Calculated properties

When GaSBr (Pmmn, No. 59) (-2.4% strain applied along the [010] axis) is calculated with GW (G0W0 from PBE), the calculated minimum direct energy gap is 2.305 eV. When AlB5N6 (R32) (+1% biaxial strain in the (0001) plane) is calculated with PBE0@PBE, the calculated minimum direct energy gap is 5.859 eV.